La4SbSe2S (Imma) by DFT-PBEsol => N(E) within ~0.4 eV of EF 0.514 states/eV per atom, Hill shear modulus 37.32 GPa, Young's modulus E in the Hill approximation 95.71 GPa, isotropic Poisson ratio (VRH) 0.282, longitudinal acoustic velocity (polycrystalline average) 4.389 km s⁻¹, polycrystalline shear wave velocity 2.418 km s⁻¹
NiPSe3 (R-3), sheet, 2 layers by HSE06+D3 (remark: not the ground state) => electron affinity χ 4.06 eV